Computed values

When the neutral Ge(Fe) defect (site 2 of 2) in hexagonal Fe6AlGe (P-6m2) (24-atom cell, from the pure elements) is calculated with PET-OMat-S (machine-learned potential), the formation energy E_f is 0.66 eV. We ran DFT (r2SCAN) on the neutral Va(Zn) defect (site 2 of 2) in tetragonal Zn2SiGeP4 (I-4) (40-atom cell, from the pure elements) and found that its formation energy E_f is 3.55 eV.